Computed values

formula  symmetry  system  functional  remark  result
Si–N scission of a water-solvated silicon nitride cluster (Si(OH)3-NHSiH3) by H3PO4 in combination with the H3O⁺ cation  -  reactants plus 3 explicit H2O, preformed etchant complex conc. 1 M, associative mechanism  LC-ωPBE-D3(BJ)/SMD//B3LYP-D4  this method missed its lab check; ωB97M-V's Si-N barriers are far below those from measured etch rates  Δ‡G at 25 °C (greatest increase from the reactants or any preceding local minimum) 31.0 kJ/mol; log10 of the Eyring rate constant per bond (s⁻¹) at 25 °C and 1 M preassociated etchant 7.4
SiF2 on Mo(111)  -  -  RPBE//rev-vdW-DF2  the same calculation in rev-vdW-DF2 missed its lab check  adsorption energy E_ads (negative = bound) -2.41 eV; E_f [HF(g)/SiH4(g)/H2(g) reference] -3.30 eV
4H-SiC  -  S atom occupying a C lattice site, 4H polytype, charge +2, on the C site with 4 Si at 1.88 to 1.90 Å, atom: C with 4 Si at 1.83 to 1.91 Å, 3.1 Å from the defect  PBEsol ΔSCF on r2SCAN geometries  such values missed their lab check  carbon 1s core-electron binding energy minus its value at the same site in the defect-free lattice 0.91 eV; C 1s core-level binding energy shift relative to the average over C sites in the perfect crystal 0.88 eV
a regular O atom near the interface of amorphous HfO2 on amorphous InGa3Zn2O8  -  0.2 Å into the amorphous HfO2 from interface 1, total charge +1, reaction: O-H → H on another O, sought towards the channel's middle  r²SCAN  one path at one site in one model; not checked against measurements  activation energy of the forward reaction 0.20 eV; E_TS − E_FS 0.15 eV; energy change of the reaction (products minus reactants) 0.04 eV
polar orthorhombic (Pca21) HfO2 with Er on 12.5% of the cation sites and compensating vacancies on 3.12% of the O sites  -  stress-free boundary conditions, one quasirandom Hf28Er4O62 simulation cell, whole-cell polarization switching that swaps polar and spacer layers  r2SCAN+rVV10  -  mean anion shift relative to the cation sublattice 0.487 Å; path-averaged dynamical charge of the anion -1.96 e
hexagonal GaN  -  Mg-vacancy pair (Mg_{Ga}–V_{Ga}), charge -1, spin 3/2, about C1 symmetry, nucleus: N with 3 Ga at 1.93 to 1.94 Å, 3.6 Å from the atom with the most spin  HSE06  -  ¹⁴N Fermi contact hyperfine constant 12.0 MHz; b(¹⁴N) in A∥ = a + 2b 12.5 MHz; C_Q(¹⁴N) 4.06 MHz; asymmetry parameter of the electric-field-gradient (EFG) tensor 0.04; spin density integrated over the atom's Voronoi cell 0.828 electrons; s-projected spin magnetization within the atom's PAW sphere 0.023 electrons
W  Im-3m  step along [1-10] on the (110) surface, unreconstructed, one layer high, from the vicinal (7 7 -2) surface with terraces 11.1 Å wide, for the W atom with 9 neighbours within 3.28 Å  GGA-PBEsol  -  z − z_bulk (z along the outward normal of the vicinal surface) -0.14 Å; average bond length change relative to bulk -2.1 %; ε_d − E_F (occupied states only) -2.43 eV
the gas-phase addition Mo((CH3)3CN)2(N(CH3)2)2 + H2O → Mo((CH3)3CNH)((CH3)3CN)(N(CH3)2)2(OH)  -  -  ωB97X-D3(BJ)  -  Hirshfeld partial charge on the Mo atom of the first reactant 0.76 e; r(H-O) for the reacting bond of reactant 2 0.96 Å; Mayer bond order (MBO) of the reactive H–O bond in the second reactant 1.00